Calculated properties

1. orthorhombic Ti₆ON₂ [Pnnm, orthorhombic]: r2SCAN+rVV10 density 5.03 g/cm³, energy above competing phases 9 meV/atom, cohesive energy 6.33 eV/atom, states at Fermi level 0.35 per eV per atom
2. tetragonal LaIr₄Ge₆ [I-42m, tetragonal]: r²SCAN density 11.15 g/cm³, energy above competing phases 31 meV/atom, cohesive energy 5.58 eV/atom, states at Fermi level 0.21 per eV per atom